r²SCAN with spin–orbit coupling run on Mn1 Nb1 Ni2 [P4/mmm] finished: Mn orbital magnetic moment (spin quantization axis along c) = 0.013 μB, m_orb(Nb) for M ∥ a = -0.008 μB, m_orb(Mn) for M ∥ a = 0.009 μB
r²SCAN with spin–orbit coupling run on Co1 Hf1 Mn1 Zr1 [F-43m] finished: Mn orbital magnetic moment (spin quantization axis along c) = -0.017 μB
r²SCAN with spin–orbit coupling run on Fe1 Mg1 Sc3 [Pmma] finished: m_orb(Fe) for M ∥ a = 0.037 μB
r²SCAN with spin–orbit coupling run on Co1 Ir1 Mn1 Ta1 [Pmmm] finished: Ta orbital magnetic moment (spin quantization axis along c) = 0.052 μB, Mn orbital magnetic moment (spin quantization axis along c) = 0.048 μB, Ir orbital magnetic moment (spin quantization axis along c) = 0.030 μB, m_orb(Ta) for M ∥ a = 0.007 μB, m_orb(Mn) for M ∥ a = 0.037 μB
r²SCAN with spin–orbit coupling run on Ni2Rh3Pt [C2/m] finished: Pt orbital moment for magnetization along [−0.17 0 1] = 0.096 μB, orbital moment μ_L of Pt for b-axis magnetisation = 0.089 μB
r²SCAN with spin–orbit coupling run on Au1 Fe1 V1 [I4mm] finished: V orbital magnetic moment (spin quantization axis along c) = -0.017 μB, Fe orbital magnetic moment (spin quantization axis along c) = 0.041 μB, Au orbital magnetic moment (spin quantization axis along c) = -0.010 μB, m_orb(V) for M ∥ a = -0.017 μB, m_orb(Fe) for M ∥ a = 0.024 μB
r²SCAN with spin–orbit coupling run on As2 Cu1 Fe2 H2 O10 [P-1] finished: Cu orbital moment for magnetization along [0.51 1 0.04] = 0.026 μB, Fe orbital moment for magnetization along [0.51 1 0.04] = 0.015 μB, Cu orbital moment for magnetization along [−0.94 0.73 1] = 0.033 μB, Fe orbital moment for magnetization along [−0.94 0.73 1] = 0.014 μB
r²SCAN with spin–orbit coupling run on Al2 Ir2 Mn2 Ta1 Zr1 [P-4m2] finished: Mn orbital magnetic moment (spin quantization axis along c) = 0.023 μB, Ir orbital magnetic moment (spin quantization axis along c) = 0.022 μB, m_orb(Mn) for M ∥ a = 0.030 μB